First-principles data

1. Th6Cd23 (Fm-3m, cubic): r2SCAN (remark: metallic, and in good metals electrons carry most of the heat) B/G 2.19, speed of longitudinal sound waves 3.48 km s⁻¹, S-wave velocity V_S 1.85 km s⁻¹, mean sound velocity v_m 2.07 km s⁻¹, characteristic Debye temperature Θ 215 K, κ_ph,min 0.48 W/(m K)
2. TlPuGeS3 (P21/m): r2SCAN+rVV10 formation energy -1.06 eV/atom
3. Nb12Ge3As (Pmmm, orthorhombic): r2SCAN real permittivity ε′ at 633 nm 2.2, imaginary part of the dielectric constant at a wavelength of 633 nm 27
4. NiFeCl5 (C2/c): r2SCAN+U+rVV10 net spin moment 0.43 Bohr magnetons per atom